DFT results

## monoclinic K2Ag4S3 [C2/m], H in an interstitial position, growth conditions most conducive to defect formation
r2SCAN with HSE06 band edges results
remark: further charges may be stable
formation energy with the Fermi level at midgap: 1.10 eV

## trigonal BaBi2O6 [P-31m], Co atom occupying a Bi lattice site, equilibrated with the crystal's decomposition phases
r2SCAN with HSE06 band edges results
remark: further charges may be stable
formation energy with the Fermi level at midgap: 1.42 eV

## tetragonal Ag2MgSnS4 [P-42m], Li atom occupying a Mg lattice site, growth conditions most conducive to defect formation
r2SCAN with HSE06 band edges results
formation energy with the Fermi level at midgap: 0.23 eV

## tetragonal tricadmium silicate [P4/nmm], vacant O site, 2c site (0.25, 0.25, 0.89), most favorable growth conditions for this defect
r2SCAN with HSE06 band edges results
remark: further charges may be stable
formation energy with the Fermi level at midgap: -1.05 eV

## orthorhombic HZO [Cmmm], vacant O site, lattice site 4j, frac. coords. 0 0.19 0.5, grown under conditions where the defect forms most readily
r2SCAN with HSE06 band edges results
remark: further charges may be stable
formation energy with the Fermi level at midgap: -0.42 eV

## α-tellurium dioxide [P41212], Sn atom occupying a Te lattice site, growth conditions most conducive to defect formation
r2SCAN with HSE06 band edges results
remark: further charges may be stable
formation energy with the Fermi level at midgap: 2.27 eV

## zincblende magnesium sulfide, Cl atom occupying a S lattice site, growth conditions most conducive to defect formation
r2SCAN with HSE06 band edges results
remark: further charges may be stable
formation energy with the Fermi level at midgap: -0.30 eV

## ScNbO4 [Pnc2], V on Sc's site, in the growth that favours it most
r2SCAN with HSE06 band edges results
formation energy with the Fermi level at midgap: -0.39 eV

## rhombohedral SrLaAsSe [R3m], Pr atom occupying a La lattice site, growth conditions most conducive to defect formation
r2SCAN+rVV10 with HSE06 band edges results
formation energy with the Fermi level at midgap: 0.10 eV

## orthorhombic Ge2ON2 [Cmc21], O self-interstitial, equilibrated with the crystal's decomposition phases
r2SCAN with HSE06 band edges results
remark: further charges may be stable
formation energy with the Fermi level at midgap: 3.82 eV

## orthorhombic InGa2N3 [Cmc21], Ga on the In site, equilibrated with the crystal's decomposition phases
r2SCAN with HSE06 band edges results
formation energy with the Fermi level at midgap: 0.23 eV

## cubic ZrAuIn [F-43m], vacant Au site, growth conditions most conducive to defect formation
r2SCAN with HSE06 band edges results
formation energy with the Fermi level at midgap: 2.29 eV